With r2SCAN, we obtain for rhombohedral Ni₂AuGe₄ (space group R-3m) a CIELAB lightness L* of 81, an a* of 2, a color parameter b* of -1 and a CIELAB chroma of 3.